Calculated properties

With DFT-PBE, we obtain for ordered Cs0.5Na0.5Cl in R-3m (biaxial ε∥ = +1.5%, (0001) plane) a volume of 33.0 Å³/atom.
With MACE-MPA-0 (machine-learned potential), we obtain for ordered AlP0.5As0.5 in P-4m2 (+2% uniaxial deformation along [110]) a volume of 22.1 Å³/atom.
With hybrid DFT (HSE06), we obtain for an atomically thin sheet of Sb2Se3 a theoretical VBM–CBM gap of 0.95 eV.
With DFT-PBEsol, we obtain for BiSbO4 in Cmmm (biaxial ε∥ = -0.8%, (001) plane) a theoretical lowest direct bandgap of 1.841 eV.